DFT results

When a surface Ru atom (bonded to 6 Al and 4 Ru, and to S of the adsorbate; 0.2 Å above the adsorbate-free surface's top heavy atom; one of 2 alike) beside reacted SF4 (split into FS (on Ru), F (on Al) and 2 × F (on Al and Ru)) on bare RuAl(110) (coverage 1.00 per nm²) is calculated with r2SCAN+rVV10 (remark: other products may be lower), the minimum Ru–Al bond length is 2.47 Å, the longest Ru-Al bond distance is 2.81 Å, the shortest Ru-Ru bond distance is 2.76 Å, the Ru-Ru bond length (max) is 3.09 Å and the substrate–adsorbate bond distance d(Ru–S) is 2.27 Å.